When a Rh-for-Y substitution in rhombohedral yttrium oxide fluoride (dopant-favourable growth limit, (Δμ_Rh, Δμ_Y) = (0, -7.6) eV with respect to the elements) is calculated with r²SCAN with HSE06 band edges (remark: not checked against measurements), the formation energy at the VBM for charge state -3 is 15.09 eV and the formation energy (EF = Eg/2) is 2.28 eV. When a Cr-for-Ge substitution in cristobalite-like germanium(IV) selenide in I4̄2d, #122 (dopant-favourable growth limit, (Δμ_Cr, Δμ_Ge) = (-2.11, -0.9) eV with respect to the elements) is calculated with r²SCAN+rVV10 with HSE06 band edges (remark: not checked against measurements), the formation energy at the VBM for charge state -3 is 6.66 eV. When Ir on C's site in Si2CN4 in Aea2 (with chemical potentials relative to the elements of 0 eV for Ir and 0 eV for C) is calculated with r²SCAN with HSE06 band edges (remark: the host itself is unstable; the chemical potentials are unsure; not converged with the cell's size; the defect may not keep this charge in a larger cell; an unsure finite-size correction; not checked against measurements), the formation energy at the VBM for charge state +3 is 3.98 eV. When a S-for-Te substitution in Mg₃CdTe₄ in P4̄3m, #215 (ordered alloy, under the most favorable growth conditions for the defect, Δμ_S = -1.43 eV and Δμ_Te = -0.09 eV relative to the elemental phases) is calculated with r²SCAN+rVV10 with HSE06 band edges (remark: not checked against measurements), the formation energy at the VBM for charge state 0 is 0.56 eV, the formation energy at the VBM for charge state -1 is 3.96 eV, the formation energy at the VBM for charge state -2 is 6.87 eV and the formation energy (EF = Eg/2) is 0.56 eV. We ran r²SCAN+rVV10 with HSE06 band edges on an Ar interstitial in gallium(III) antimonide (at the chemical-potential limit giving the lowest formation energy, Δμ(Ar) = 0 eV (elemental reference)) (remark: an unsure finite-size correction; a lower state may be missing; not checked against measurements) and found that its formation energy at the VBM for charge state 0 is 3.17 eV and its formation energy (EF = Eg/2) is 3.17 eV. When a Cr interstitial in yttrium aluminum garnet (Y₃Al₅O₁₂) (at the chemical-potential limit giving the lowest formation energy, Δμ(Cr) = 0 eV (elemental reference)) is calculated with r²SCAN with HSE06 band edges (remark: a lower state may be missing; an unsure finite-size correction; not checked against measurements), the formation energy at the VBM for charge state +6 is -7.22 eV, the formation energy at the VBM for charge state +5 is -7.75 eV, the formation energy at the VBM for charge state +4 is -7.53 eV, the formation energy at the VBM for charge state +3 is -6.29 eV and the formation energy (EF = Eg/2) is 3.09 eV. When a Zn interstitial in dysprosium sesquioxide in Ia3̄, #206 (at the chemical-potential limit giving the lowest formation energy, Δμ(Zn) = 0 eV (elemental reference)) is calculated with r²SCAN with HSE06 band edges (remark: a lower state may be missing; the guest's 4f shell is frozen; not checked against measurements), the formation energy at the VBM for charge state +1 is 0.53 eV and the formation energy (EF = Eg/2) is 1.53 eV. When S on Te's site in rhombohedral Bi2Te3 in R-3m (on the 6c site with 3 Bi + 2 Te neighbours at a mean 3.36 Å, in the growth that favours it most, with chemical potentials relative to the elements of -0.35 eV for S and 0 eV for Te) is calculated with r²SCAN+rVV10 with HSE06 band edges (remark: the defect may not keep this charge in a larger cell; not checked against measurements), the formation energy at the VBM for charge state -2 is 3.01 eV. We ran r²SCAN with HSE06 band edges on a Ru interstitial in cubic scandium sesquioxide in Ia3̄, #206 (at the chemical-potential limit giving the lowest formation energy, Δμ(Ru) = 0 eV (elemental reference)) (remark: a lower state may be missing; not checked against measurements) and found that its formation energy at the VBM for charge state +2 is -2.21 eV, its formation energy at the VBM for charge state +1 is 1.70 eV, its formation energy at the VBM for charge state 0 is 6.09 eV and its formation energy (EF = Eg/2) is 3.48 eV. We ran r²SCAN with HSE06 band edges on a Fe interstitial in hafnium(IV) oxide in Pca2₁, #29 (at the chemical-potential limit giving the lowest formation energy, Δμ(Fe) = 0 eV (elemental reference)) (remark: a lower state may be missing; an unsure finite-size correction; not checked against measurements) and found that its formation energy at the VBM for charge state +5 is -6.36 eV. We ran r²SCAN with HSE06 band edges on a N interstitial in lead(II) zirconate in Pbam, #55 (at the chemical-potential limit giving the lowest formation energy, Δμ(N) = -1.03 eV (elemental reference)) (remark: a lower state may be missing; not checked against measurements) and found that its formation energy at the VBM for charge state +4 is 0.18 eV, its formation energy at the VBM for charge state +3 is 0.73 eV, its formation energy at the VBM for charge state +2 is 2.03 eV, its formation energy at the VBM for charge state +1 is 3.49 eV, its formation energy at the VBM for charge state 0 is 4.45 eV and its formation energy at the VBM for charge state -1 is 6.16 eV. When a Ce-for-Si substitution in zircon (ZrSiO₄) (dopant-favourable growth limit, (Δμ_Ce, Δμ_Si) = (-8.97, -7.11) eV with respect to the elements) is calculated with r²SCAN with HSE06 band edges (remark: not converged with the cell's size; not checked against measurements), the formation energy at the VBM for charge state +2 is 2.17 eV, the formation energy at the VBM for charge state 0 is 4.37 eV, the formation energy at the VBM for charge state -1 is 9.13 eV and the formation energy (EF = Eg/2) is 4.37 eV. We ran hybrid DFT (HSE06) on an Au-for-Ge substitution in α-quartz germanium(IV) oxide in P3₁21, #152 (μi = μi(pure element) for every species) (remark: not checked against measurements) and found that its formation energy at the VBM for charge state -3 is 21.65 eV. When a F-for-S substitution in zinc-blende ZnS in F4̄3m, #216 (dopant-favourable growth limit, (Δμ_F, Δμ_S) = (-3.9, -1.97) eV with respect to the elements) is calculated with r²SCAN with HSE06 band edges (remark: not checked against measurements), the formation energy at the VBM for charge state +1 is -0.66 eV, the formation energy at the VBM for charge state -1 is 4.43 eV and the formation energy (EF = Eg/2) is 1.03 eV. We ran r²SCAN with HSE06 band edges on Ni on Hf's site in HfSiO4 in I41/amd (in the growth that favours it most, with chemical potentials relative to the elements of -1.31 eV for Ni and -9.45 eV for Hf) (remark: an unsure finite-size correction; not checked against measurements) and found that its formation energy at the VBM for charge state -3 is 14.36 eV and its formation energy at the VBM for charge state -4 is 21.72 eV. We ran r²SCAN+rVV10 with HSE06 band edges on a B interstitial in orthorhombic diantimony triselenide (at the chemical-potential limit giving the lowest formation energy, Δμ(B) = -0.08 eV (elemental reference)) (remark: a lower state may be missing; not checked against measurements) and found that its formation energy at the VBM for charge state +3 is -0.82 eV, its formation energy at the VBM for charge state +2 is -0.05 eV, its formation energy at the VBM for charge state +1 is 0.21 eV, its formation energy at the VBM for charge state -1 is 2.60 eV and its formation energy (EF = Eg/2) is 0.91 eV.